formula & space group & method & formation energy from the elements [eV per atom] \\
\hline
Ni$_{3}$Be$_{4}$ & R$\bar{3}$, rhombohedral & GGA-PBEsol & -0.41 \\
LiCdSb & F-43m & r2SCAN+rVV10 & -0.45 \\
Fe3Sb2 & P-6m2 & r²SCAN & 0.19 \\
Ba2TiReO6 & P4/mmm & r2SCAN+U & -2.92 \\